Q: What does SevenNet-l3i5 (machine-learned potential) give for PtCo2Ir [I-4m2, tetragonal] (remark: without LO-TO splitting)?
A: The top zone-centre optical mode is 215 cm-1.

Q: What does revPBE give for vacancy-ordered double perovskite SnCs2Cl6(111) (thickness t = 18.6 Å) (remark: doubtful: it includes the strain energy of another functional's geometry)?
A: The surface energy is 0.02 J/m2.